DFT results

Within DFT (r2SCAN), a neutral vacancy on the Al sublattice (VAl) in ZrAuAl2 in #123 (32 atoms/cell) is found to have a density of states within about 0.4 eV of the Fermi energy of 0.418 states/eV per atom.
Within DFT (r2SCAN), a neutral Sr-on-Mg antisite in Sr3MgAl8 in R3m (48-atom cell) is found to have a mean outward relaxation of the nearest neighbours around the defect of 0.041 Å and a maximum host-atom displacement of 0.053 Å.
Within DFT (r2SCAN), Nb at the Mo position (NbMo) in a sheet of molybdenum ditelluride (site fraction 1/12) is found to have a calculated max. energy gap near E_F of 1.064 eV and a calculated E_gap (HOMO-LUMO) of 0.000 eV.
A neutral vacancy on the Zr sublattice (VZr) (next to 2 Sc and 9 Zr) in ScZr7 in #71 (24 atoms/cell) was studied in DFT (r2SCAN), where its density of states within about 0.4 eV of the Fermi energy equals 1.054 states/eV per atom.
Within HSE03, a (110) film of lanthanum antimonide (thickness ≈ 15 Å) (remark: doubtful) is found to have a density of states within about 0.2 eV of the Fermi energy of 0.360 states/eV per atom.
Within DFT (PBEsol), the (010) surface of MgHgS2 in #26 (t_film = 14.0 Å) is found to have an E_vac − E_CBM of 4.81 eV.
Within optB88-vdW, the neutral O self-interstitial (O_i) in LaPd2O4 in #88 (relative to the pure elements, supercell of 28 atoms) (remark: doubtful: it includes the strain energy of another functional's geometry) is found to have a defect formation energy of 1.55 eV.
Within DD-RSH-CAM, Al2CS in I-42d is found to have a calculated max. energy gap near E_F of 2.888 eV and a calculated E_gap (HOMO-LUMO) of 2.888 eV.